First-principles data

At the GGA-PBEsol level, a monoclinic BiHfO₆Sr₂(010) slab [P2₁/c] (6.0 Å thin film) (remark: doubtful: a missing or small moment may come from starting with too little spin, or none) shows an E_vac − E_F of 5.0 eV.

At the optB88-vdW level, a (101̄0) slab of In₂Rh₂Sn (thickness ≈ 8 Å, indices referred to the ordered cell, Ga substituted for the outermost In) shows an E_vac − E_F of 4.6 eV.

At the r²SCAN+D3(BJ) level, the (010) surface of Al2B3As3Sb2 [Imm2] (5.6 Å film) (remark: doubtful: the cells may differ in a second way, such as a distortion that only some of them made, so their differences needn't come from the stated change) shows an E_vac − E_F of 4.7 eV.

At the SCAN+rVV10 level, a rhombohedral AsSn₂Te(112̄0) slab [R3m] (8.2 Å thin film) shows an E_vac − E_F of 4.4 eV.

According to HSE, a tetragonal InPd₂SnSr(100) slab [P4/nmm] (7.0 Å thin film) has an E_vac − E_F of 3.6 eV.

At the r²SCAN level, oxygen-site arsenic in a sheet of Cl₄OOsTl (1 out of 4) shows an E_vac − E_F of 6.6 eV.

At the r²SCAN+rVV10 level, a cubic Ta₃V(110) slab [Fm3̄m] (9.1 Å thin film) shows an E_vac − E_F of 5.0 eV.

At the SG4 level, a (10-10) film of Y6GaAs2 (about 14 Å thick (on the ordered crystal's own axes)) shows an E_vac − E_F of 2.8 eV.

At the r²SCAN level, a tetragonal PScSr(100) slab [P4/nmm] (22.9 Å thin film) shows an E_vac − E_F of 3.2 eV.

At the GGA-PBEsol level, the (001) surface of La2PtAs [Cmcm] (8.7 Å film) shows an E_vac − E_F of 3.1 eV.

At the HISS level, a (010) slab of Bi₂InSbTe₆ (thickness ≈ 10 Å, indices referred to the ordered cell, Sc substituted for the outermost Sb) shows an E_vac − E_F of 4.1 eV.

According to GGA-PBEsol, a (100) film of FeNi4 (about 7 Å thick ({211} on the underlying cubic axes), with Co for the outermost Ni) has an E_vac − E_F of 4.7 eV.

At the GGA-PBEsol level, a (110) slab of AuGaZn₂ (film thickness ~7 Å) shows an E_vac − E_F of 4.5 eV.

According to r²SCAN, a (100) slab of AsPdY (~14 Å thick, indexed on the ordered crystal's axes) has an E_vac − E_F of 2.6 eV.

At the r²SCAN+SOC level, the (11-20) surface of La2YSc [R3m] (5.3 Å film) shows an E_vac − E_F of 2.9 eV.

At the HSE level, a trigonal CaCu₂Ge₂Sc(112̄0) slab [P3̄m1] (8.4 Å thin film) shows an E_vac − E_F of 4.0 eV.